Computed values

[DFT (LDA)] anatase TiO2 supercell of 16 formula units with 1 Al substituting for Ti and 1 Cl for O, energetically preferred among sampled configurations, mechanically free, P1 structure, axes a ≤ b of the anatase parent cell (remark: the same calculation in r2SCAN+rVV10 missed its lab check; the cell is polar, so this may be a frozen ferroelectric's response): frequency of the soft mode polarized along a = 267 1/cm, soft-mode frequency along the b axis = 63 1/cm, frequency of the c-polarised soft phonon = 343 1/cm, a-axis soft-mode contribution normalized to the a-axis ionic dielectric constant = 0.21, soft-mode fraction of the ionic dielectric constant along b = 0.18, ratio of the soft-mode dielectric strength to the ionic permittivity along c = 0.13
[r2SCAN+rVV10] perovskite PbTiO3, stress-free, space group P4mm, pseudocubic axes a ≤ b ≤ c (remark: this method missed its lab check; functionals give different forms of the perovskite cell; the cell is polar, so this may be a frozen ferroelectric's response): frequency of the soft mode polarized along a = 94 1/cm, soft-mode frequency along the b axis = 94 1/cm, frequency of the c-polarised soft phonon = 156 1/cm, a-axis soft-mode contribution normalized to the a-axis ionic dielectric constant = 0.58, soft-mode fraction of the ionic dielectric constant along b = 0.58, ratio of the soft-mode dielectric strength to the ionic permittivity along c = 0.60
[DFT-PBEsol] 12-formula-unit anatase TiO2 cell containing 4 Al_Ti and 2 oxygen vacancies (V_O), one SQS realization, zero-stress geometry, s.g. P1, axes in the parent anatase setting with a ≤ b (remark: the same calculation in r2SCAN+rVV10 missed its lab check): frequency of the soft mode polarized along a = 618 1/cm, soft-mode frequency along the b axis = 315 1/cm, frequency of the c-polarised soft phonon = 315 1/cm, a-axis soft-mode contribution normalized to the a-axis ionic dielectric constant = 0.09, soft-mode fraction of the ionic dielectric constant along b = 0.15, ratio of the soft-mode dielectric strength to the ionic permittivity along c = 0.09
[DFT-PBEsol] perovskite SrTiO3 with 1 V_Ti + 2 V_O per 8 f.u., lowest-energy config. found, stress = 0, SG P1, pseudocubic a ≤ b ≤ c (remark: the same calculation in r2SCAN+rVV10 missed its lab check; the cell is polar, so this may be a frozen ferroelectric's response; omits the quantum motion that keeps real SrTiO3 non-polar): frequency of the soft mode polarized along a = 73 1/cm, soft-mode frequency along the b axis = 51 1/cm, frequency of the c-polarised soft phonon = 41 1/cm, a-axis soft-mode contribution normalized to the a-axis ionic dielectric constant = 0.12, soft-mode fraction of the ionic dielectric constant along b = 0.23, ratio of the soft-mode dielectric strength to the ionic permittivity along c = 0.21
[DFT-PBEsol] perovskite SrTiO3:Na,F (1 Na_Sr + 1 F_O per 8 f.u.), most favorable arrangement found, cell and ions relaxed, space group Cm (No. 8), referred to pseudo-cubic axes a ≤ b ≤ c (remark: the same calculation in r2SCAN+rVV10 missed its lab check; the cell is polar, so this may be a frozen ferroelectric's response; omits the quantum motion that keeps real SrTiO3 non-polar): frequency of the soft mode polarized along a = 47 1/cm, soft-mode frequency along the b axis = 47 1/cm, frequency of the c-polarised soft phonon = 84 1/cm, a-axis soft-mode contribution normalized to the a-axis ionic dielectric constant = 0.13, soft-mode fraction of the ionic dielectric constant along b = 0.13, ratio of the soft-mode dielectric strength to the ionic permittivity along c = 0.19
[DFT-PBEsol] perovskite-type SrTiO3 in which barium replaces 1 of the strontium atoms in 4 formula units, epitaxial (110) film, misfit strain +2%, Pm symmetry, a ≤ b in pseudocubic notation (remark: the same calculation in r2SCAN+rVV10 missed its lab check; for one orientation of the dopants; the cell is polar, so this may be a frozen ferroelectric's response; r2SCAN+rVV10 missed a lab check of how strain shifts anatase's soft mode; omits the quantum motion that keeps real SrTiO3 non-polar): frequency of the soft mode polarized along a = 87 1/cm, soft-mode frequency along the b axis = 87 1/cm, frequency of the c-polarised soft phonon = 87 1/cm, a-axis soft-mode contribution normalized to the a-axis ionic dielectric constant = 0.13, soft-mode fraction of the ionic dielectric constant along b = 0.13, ratio of the soft-mode dielectric strength to the ionic permittivity along c = 0.22
[DFT (LDA)] LaScO3 perovskite, epitaxial (110) film, in-plane biaxial strain of +2%, orthorhombic Pnma, pseudocubic cell with a ≤ b (remark: the same calculation in r2SCAN+rVV10 missed its lab check; r2SCAN+rVV10 missed a lab check of how strain shifts anatase's soft mode): frequency of the soft mode polarized along a = 156 1/cm, soft-mode frequency along the b axis = 156 1/cm, frequency of the c-polarised soft phonon = 136 1/cm, a-axis soft-mode contribution normalized to the a-axis ionic dielectric constant = 0.31, soft-mode fraction of the ionic dielectric constant along b = 0.31, ratio of the soft-mode dielectric strength to the ionic permittivity along c = 0.60
[DFT (LDA)] perovskite SrTiO3, (001) film at 0% biaxial strain, space group P1, pseudocubic axes a ≤ b (remark: the same calculation in r2SCAN+rVV10 missed its lab check; functionals disagree on how polar it is; the cell is polar, so this may be a frozen ferroelectric's response; its symmetry isn't settled; r2SCAN+rVV10 missed a lab check of how strain shifts anatase's soft mode; omits the quantum motion that keeps real SrTiO3 non-polar): frequency of the soft mode polarized along a = 25 1/cm, soft-mode frequency along the b axis = 25 1/cm, frequency of the c-polarised soft phonon = 25 1/cm, a-axis soft-mode contribution normalized to the a-axis ionic dielectric constant = 0.50, soft-mode fraction of the ionic dielectric constant along b = 0.65, ratio of the soft-mode dielectric strength to the ionic permittivity along c = 0.23
[DFT (LDA)] Ruddlesden–Popper (RP) compound Ca2HfO4, stress-free, space group Pbca, the ideal Ruddlesden-Popper cell's axes a ≤ b (remark: the same calculation in r2SCAN+rVV10 missed its lab check): frequency of the soft mode polarized along a = 95 1/cm, soft-mode frequency along the b axis = 95 1/cm, frequency of the c-polarised soft phonon = 186 1/cm, a-axis soft-mode contribution normalized to the a-axis ionic dielectric constant = 0.12, soft-mode fraction of the ionic dielectric constant along b = 0.12, ratio of the soft-mode dielectric strength to the ionic permittivity along c = 0.23
[DFT (LDA)] TiO2 (anatase, 8 f.u. cell, 1 Sn in place of Ti), relaxed to zero stress, P-42m symmetry, referred to the ideal anatase cell with a ≤ b (remark: the same calculation in r2SCAN+rVV10 missed its lab check): frequency of the soft mode polarized along a = 132 1/cm, soft-mode frequency along the b axis = 132 1/cm, frequency of the c-polarised soft phonon = 310 1/cm, a-axis soft-mode contribution normalized to the a-axis ionic dielectric constant = 0.14, soft-mode fraction of the ionic dielectric constant along b = 0.14, ratio of the soft-mode dielectric strength to the ionic permittivity along c = 0.35
[DFT (LDA)] rutile TiO2 with 2 Al_Ti and 1 V_O per 8-f.u. cell, (001) film, biaxial strain ε = +2%, minimum-energy configuration among those sampled, Cm space group, ideal rutile coordinates with a ≤ b (remark: the same calculation in r2SCAN+rVV10 missed its lab check; r2SCAN+rVV10 missed a lab check of how strain shifts anatase's soft mode; undoped rutile TiO2 comes out much too soft): frequency of the soft mode polarized along a = 265 1/cm, soft-mode frequency along the b axis = 265 1/cm, frequency of the c-polarised soft phonon = 134 1/cm, a-axis soft-mode contribution normalized to the a-axis ionic dielectric constant = 0.15, soft-mode fraction of the ionic dielectric constant along b = 0.15, ratio of the soft-mode dielectric strength to the ionic permittivity along c = 0.35
[r2SCAN+rVV10] TiO2 (rutile), coherent (111) epilayer on MoO2, C2/c symmetry, axes referred to the ideal rutile cell, a ≤ b (remark: this method missed its lab check; r2SCAN+rVV10 missed a lab check of how strain shifts anatase's soft mode; undoped rutile TiO2 comes out much too soft): frequency of the soft mode polarized along a = 122 1/cm, soft-mode frequency along the b axis = 122 1/cm, frequency of the c-polarised soft phonon = 100 1/cm, a-axis soft-mode contribution normalized to the a-axis ionic dielectric constant = 0.20, soft-mode fraction of the ionic dielectric constant along b = 0.20, ratio of the soft-mode dielectric strength to the ionic permittivity along c = 0.33
[DFT-PBEsol] perovskite-type CaTiO3 in which silicon replaces 1 of the titanium atoms in 8 formula units, P-1 phase, no external stress, a ≤ b ≤ c in pseudocubic notation (remark: the same calculation in r2SCAN+rVV10 missed its lab check): frequency of the soft mode polarized along a = 71 1/cm, soft-mode frequency along the b axis = 71 1/cm, frequency of the c-polarised soft phonon = 61 1/cm, a-axis soft-mode contribution normalized to the a-axis ionic dielectric constant = 0.18, soft-mode fraction of the ionic dielectric constant along b = 0.38, ratio of the soft-mode dielectric strength to the ionic permittivity along c = 0.67
[r2SCAN+rVV10] perovskite-type CaTiO3 in which hafnium replaces 5 of the titanium atoms in 8 formula units, one SQS supercell relaxed to zero stress, P1 symmetry, pseudocubic a ≤ b ≤ c (remark: this method missed its lab check; the cell is polar, so this may be a frozen ferroelectric's response): frequency of the soft mode polarized along a = 194 1/cm, soft-mode frequency along the b axis = 97 1/cm, frequency of the c-polarised soft phonon = 126 1/cm, a-axis soft-mode contribution normalized to the a-axis ionic dielectric constant = 0.25, soft-mode fraction of the ionic dielectric constant along b = 0.11, ratio of the soft-mode dielectric strength to the ionic permittivity along c = 0.08
[DFT-PBEsol] perovskite-type BaTiO3 in which calcium replaces 4 of the barium atoms in 8 formula units, 1 SQS, SG Pmm2, stress = 0, pseudocubic a ≤ b ≤ c (remark: the same calculation in r2SCAN+rVV10 missed its lab check; the perovskite cell's tilts and polarity may come from its cation order; the cell is polar, so this may be a frozen ferroelectric's response): frequency of the soft mode polarized along a = 91 1/cm, soft-mode frequency along the b axis = 62 1/cm, frequency of the c-polarised soft phonon = 92 1/cm, a-axis soft-mode contribution normalized to the a-axis ionic dielectric constant = 0.25, soft-mode fraction of the ionic dielectric constant along b = 0.52, ratio of the soft-mode dielectric strength to the ionic permittivity along c = 0.12
[r2SCAN+rVV10] perovskite SrHfO3 with 1 Sc for Hf and 1 Nb for Hf in 8 formula units, lowest arrangement found, stress-free, space group P-1, pseudocubic axes a ≤ b ≤ c (remark: this method missed its lab check): frequency of the soft mode polarized along a = 129 1/cm, soft-mode frequency along the b axis = 138 1/cm, frequency of the c-polarised soft phonon = 138 1/cm, a-axis soft-mode contribution normalized to the a-axis ionic dielectric constant = 0.12, soft-mode fraction of the ionic dielectric constant along b = 0.13, ratio of the soft-mode dielectric strength to the ionic permittivity along c = 0.11